Q: What does r2SCAN give for orthorhombic F2 O4 Rb5 Sb1 (Amm2)?
A: The volume is 22.9 Å³/atom.

Task: estimate the r2SCAN+rVV10 result for monoclinic Np1 Pb2 Te6 Tl3 (C2/m).
Answer: volume 34.6 Å³/atom

Task: estimate the r2SCAN result for hexagonal Al2 Au1 Cu1 O4 (P-6m2).
Answer: volume 10.5 Å³/atom

Q: What does r2SCAN give for orthorhombic Mn1 Ti2 Zr1 (Immm)?
A: The volume is 16.7 Å³/atom.

Q: What does r2SCAN give for trigonal Al1 Ba1 Ir1 O6 (P312)?
A: The volume is 14.3 Å³/atom.

Q: What does r2SCAN give for tetragonal Co2 Nb1 Pd1 (P4/mmm)?
A: The volume is 13.1 Å³/atom.

Q: What does r2SCAN give for monoclinic Cd1 F6 Hg1 Na2 (P2_1/c)?
A: The volume is 14.3 Å³/atom.

Task: estimate the r2SCAN result for monoclinic Cr1 Mn2 Ru3 (C2/c).
Answer: volume 13.5 Å³/atom

Task: estimate the r2SCAN result for cubic Ni2 Ta1 Zn1 (Fm-3m).
Answer: volume 12.8 Å³/atom

Q: What does r2SCAN give for monoclinic Al2 Cr1 In1 S6 (C2/c)?
A: The volume is 20.2 Å³/atom.

Q: What does r2SCAN give for Ti2MnPd (P4/mmm)?
A: The volume is 14.2 Å³/atom.

Q: What does r2SCAN give for orthorhombic Al2 Si1 Sn1 Sr3 (Imm2)?
A: The volume is 29.9 Å³/atom.

Q: What does r2SCAN give for cubic potassium auride (Pm-3m)?
A: The volume is 30.2 Å³/atom.

Q: What does r2SCAN give for orthorhombic Cu1 S1 Y3 (Pnma)?
A: The volume is 24.4 Å³/atom.

Task: estimate the r2SCAN+U result for trigonal Cl6 Pu1 Rb1 Sn1 (P312).
Answer: volume 35.9 Å³/atom

Q: What does r2SCAN give for rhombohedral Cu2 Ir1 Ni1 Sc4 (R-3m)?
A: The volume is 16.5 Å³/atom.

Task: estimate the r2SCAN result for hexagonal Bi3 Ga1 Zr5 (P6_3/mcm).
Answer: volume 22.3 Å³/atom

Q: What does r2SCAN+rVV10 give for monoclinic Cs2 Ni1 Se4 Ta1 (C2/c)?
A: The volume is 32.7 Å³/atom.

Task: estimate the r2SCAN result for Zr6IrP2 (P-62m).
Answer: volume 19.3 Å³/atom

Q: What does r2SCAN give for cubic Al1 S8 Ta4 (F-43m)?
A: The volume is 19.1 Å³/atom.

Q: What does r2SCAN give for CaLa3Ru (P1)?
A: The volume is 35.7 Å³/atom.

Task: estimate the r2SCAN result for hexagonal Ru12 Si7 Y2 (P-6).
Answer: volume 14.7 Å³/atom

Task: estimate the r2SCAN result for K2Ag (P6/mmm).
Answer: volume 37.9 Å³/atom

Q: What does r2SCAN give for tetragonal Ac3 N5 Nb2 S2 (I4/mmm)?
A: The volume is 17.2 Å³/atom.